DFT results

When a vacant C site complexed with an O atom occupying a C lattice site in 3C-silicon carbide (lowest-energy configuration for each charge state) is calculated with hybrid DFT (HSE06) (remark: not checked against measurements), the double donor level (2+/1+) above Ev is 1.38 eV, the pressure dependence of the (+2/+1) level above EV, d(ET − EV)/dP is -3 meV/GPa and the shift per unit pressure of the (+2/+1) trap depth measured from the conduction band edge, EC − ET is 1 meV/GPa. We ran rev-vdW-DF2 on a 4-layer stack of InSe in AbbA CaaC AccA CaaC stacking (bottom-up stacking notation, uppercase anions) (remark: not checked against measurements) and found that its interlayer distance between the facing atomic planes of layers 1 and 2 from the bottom is 3.008 Å, its interlayer distance between the facing atomic planes of layers 2 and 3 from the bottom is 3.074 Å and its interlayer distance between the facing atomic planes of layers 3 and 4 from the bottom is 3.079 Å. When H at an interstitial site complexed with a Zr atom occupying a Hf lattice site in monoclinic hafnia (charge +1, atom: Zr with 7 O at 2.04 to 2.30 Å, part of the defect) is calculated with PBEsol ΔSCF on r2SCAN geometries (remark: such values missed their lab check, which had only other elements), the Zr 3d core-level shift with respect to Zr_Hf in the 0 charge state is 0.31 eV. When interstitial O in amorphous In-Ga oxide (In:Ga = 1:5) (at a site where it rests at charge 0 as a peroxide ion, with O bonded to Ga at 1.96 Å, Ga at 1.98 Å, and O bonded to In at 2.06 Å, In at 2.26 Å) is calculated with DFT (r2SCAN) (remark: a learned potential made the glass; not checked against measurements, and a related check on crystals missed; a single hole may be bound too weakly; one site in one model), the acceptor level (0/1−) below Ec is 1.01 eV, the double acceptor level (1−/2−) below Ec is 1.38 eV, the acceptor level (0/1−) above Ev is 0.91 eV and the double acceptor level (1−/2−) above Ev is 0.54 eV.